triclinic Ag1 O10 V4 [P1] by HSE -> computed smallest direct band-gap energy E$_{g}$,dir 1.55 eV
orthorhombic As1 N1 Sr3 [Pnma] by HSE -> computed smallest direct band-gap energy E$_{g}$,dir 1.60 eV, computed electronic band gap E$_{g}$ with SOC included 1.60 eV